Simulation summary

| Compound | System | Theory | Remark | Result |
|---|---|---|---|---|
| OH/H-terminated Si(100)-(2×1) (one of each per dimer, all OH on the same side of the dimer row) | reaction O-H* + O-SiH3* → (O)2SiH2* + H2 (later ligand exchange; following O-H* + SiH3(NiPr2) → O-SiH3* + HNiPr2; the grafted Si is bonded to one O of the surface), periodic cell with a 1.18 nm² cross section | transition-state theory on RPBE//r2SCAN+rVV10 | r2SCAN+rVV10 missed its lab check on barriers; may be largely strain | barrier-crossing rate constant at 100 °C expressed as log10(k/s⁻¹) -10.9; barrier-crossing rate constant at 200 °C expressed as log10(k/s⁻¹) -6.3; barrier-crossing rate constant at 300 °C expressed as log10(k/s⁻¹) -3.3; barrier-crossing rate constant at 400 °C expressed as log10(k/s⁻¹) -1.1 |
| clean TiN(100) | one impact of a neutral 50 eV Ar atom, incident at 30° from the normal, on a line that passes 0.06 Å from N at the top and 1.98 Å from Ti 0.2 Å below the top, slab at 0 K, depths below the host's highest atom, negative above it | r2SCAN molecular dynamics | one trajectory, not a mean | E$_{kin}$,slab(t = 262.2 fs) 10.29 eV; E$_{kin}$,slab(t = 428.2 fs) 7.52 eV |
| AlH$_{3}$Cl(ads) → AlH$_{3}$(ads) + Cl(ads) on Al/Cu-terminated θ-CuAl$_{2}$(101) | - | optB88-vdW//rev-vdW-DF2 | this method puts whole depositions too far uphill | surface reaction energy ΔE, each adsorbate in its own cell -0.19 eV |
| β-Si$_{3}$N$_{4}$(0001) surface with 6.0 NH$_{2}$ groups and 6.0 NH groups per nm² | etch step (*N)2(*NH)SiBr + HF(g) → (*N)2SiBrF···*NH2 (HF adding across the Si-N back bond (to *NH)), periodic slab with a lateral area of 1.50 nm² | r2SCAN+rVV10 | not checked against measurements | initial-state adsorption energy E$_{ad}$ (negative for binding) -0.82 eV |